Computed values

r2SCAN meta-GGA gives an O atom (bonded to 2 In, 1 Ga and 1 Zn; 3.39 Å from the defect) at interstitial H (charge -1; as a hydroxyl; nearest metals Zn at 2.7 Å, In at 2.7 Å, Ga at 3.0 Å, Ga at 3.1 Å and In at 3.2 Å) in reduced-density amorphous InGaZnO4 (ρ = 5.24 g cm⁻³) (remark: such values missed their lab check; a learned potential made the glass; metals trap two of the electrons, and in HSE06 such forms are almost never as stable as charge +1; includes a lasting rearrangement of the glass) a C_Q(¹⁷O) of -2.08 MHz and an asymmetry η_Q of the quadrupole coupling tensor of 0.66.
rev-vdW-DF2//r²SCAN+rVV10 predicts that the etch step (*Si)(*SiF)SiF2 + HF(g) → (*Si)SiF3 + *SiHF (HF breaking the Si-Si chain bond; once the site has reacted with 1 F2) on Si(110), with one F on each top Si atom (1.25 nm² cell) (remark: not checked against measurements) has a reactant adsorption energy (negative if bound) of -0.24 eV and a relative energy of the product (separated reactants = 0) of -0.87 eV.
HSE06-D3(BJ)//r²SCAN+rVV10 gives the reaction HfI2* + 2 F* → Hf vacancy + HfF2I2(g) at a top Hf atom (originally bonded to 5 F and 1 O) on amorphous HfO2 with 6.7 F per nm² (1.19 nm² cell) (remark: not checked against measurements; a state may be metastable; one patch of a glass that a learned potential made; the surface is metastable, as it has a lower form) an energy change on desorption of the etch product of 4.22 eV.
r²SCAN+rVV10 gives pyridine adsorbed on dried amorphous SiO2, with strained, exposed Si and 1.4 free OH per nm² (coverage 0.69 per nm², intact) (remark: one small patch, and a learned potential made the glass; the surface is metastable, as it has a lower form) a deformation energy of the substrate of 1.09 eV, an E_def(adsorbate) of 0.05 eV, an adsorbate-surface interaction energy E_int at the adsorbed geometry of -2.99 eV and a nonlocal correlation contribution to the adsorption energy (dispersion) of -0.26 eV.
harmonic transition-state theory on RPBE//rev-vdW-DF2 predicts that the reaction cyclo[C(C(C)(CH2))CCC(CH2)CHCH]* → cyclo[C(CC)CCC(CH2)CHCH]* + CH2* on Ru(10-15) has a 200 °C forward rate constant, log10(k/s⁻¹) of -1.3, a 300 °C forward rate constant, log10(k/s⁻¹) of 1.3, a 400 °C forward rate constant, log10(k/s⁻¹) of 3.1 and a log₁₀(k_−1/s⁻¹), reverse step, per site with θ = 1 for each reacting adsorbate, T = 300 °C of 3.2.